DFT results

Formula	Space group	Theory	Result
niobium aluminum carbide (Nb₃AlC)	Cmcm	r2SCAN meta-GGA	mean Nb Bader volume 15.9 Å³; mean Al Bader volume 16.3 Å³; mean C Bader volume 11.4 Å³
Ca₂Ni₄GeSi	P3̄m1	r2SCAN meta-GGA	mean Ca Bader volume 14.4 Å³; mean Ni Bader volume 16.9 Å³; mean Ge Bader volume 20.6 Å³; mean Si Bader volume 19.6 Å³